{"formula": "decomposition of surface-bound CH3C to surface-bound CH2C and hydrogen adatom on Ru(10-11)", "xc": "r2SCAN+rVV10//rev-vdW-DF2", "remark": "the same calculation in rev-vdW-DF2 missed its lab check", "energy barrier for the surface reaction from the adsorbed initial state [eV]": 0.60}
{"formula": "the reaction MoO2(CH3)Br* → MoO2Br* + CH3* on Mo(111)", "xc": "rev-vdW-DF2", "remark": "this method missed its lab check", "energy barrier for the surface reaction from the adsorbed initial state [eV]": 0.04}
{"formula": "reaction Rh(cod)(Cp)* → Rh(cyclo[CCHCHCHCH])(cod)* + H* on Rh(111) precovered with 5.1 O per nm²", "case": "1.57 nm² cell, cod: 1,5-cyclooctadiene", "xc": "RPBE//rev-vdW-DF2", "remark": "the barrier may be too high, as the path starts above the reactants' lowest state; the reactant is unbound in this method, so this means little", "energy barrier for the surface reaction from the adsorbed initial state [eV]": 0.73}